Cr/Au(100), single adatom at a close-packed step
functional: transition-state theory on r²SCAN+rVV10
remark: this method missed its lab check on barriers
k_edge per path for hopping along the step foot (T = 25 °C): 290000 s⁻¹
k_edge per path for hopping along the step foot (T = 100 °C): 8e+06 s⁻¹
k_edge per path for hopping along the step foot (T = 250 °C): 3.5e+08 s⁻¹
k_edge per path for hopping along the step foot (T = 400 °C): 2.9e+09 s⁻¹

single Ta adatom at a triangular-microfacet step edge (B step) on the (111) face of Ir
functional: transition-state theory on PBEsol with r²SCAN+rVV10's prefactor
remark: the same calculation in r2SCAN+rVV10 missed its lab check on barriers
k_edge per path for hopping along the step foot (T = 25 °C): 0.0032 s⁻¹
k_edge per path for hopping along the step foot (T = 100 °C): 2.8 s⁻¹
k_edge per path for hopping along the step foot (T = 250 °C): 6400 s⁻¹
k_edge per path for hopping along the step foot (T = 400 °C): 470000 s⁻¹

single palladium adatom at an A-type step, with its square microfacet, on Ti(0001)
functional: transition-state theory on RPBE with PBEsol's prefactor
remark: the same calculation in r2SCAN+rVV10 missed its lab check on barriers
k_edge per path for hopping along the step foot (T = 25 °C): 1.1e+08 s⁻¹
k_edge per path for hopping along the step foot (T = 100 °C): 7.8e+08 s⁻¹
k_edge per path for hopping along the step foot (T = 250 °C): 7.6e+09 s⁻¹
k_edge per path for hopping along the step foot (T = 400 °C): 2.7e+10 s⁻¹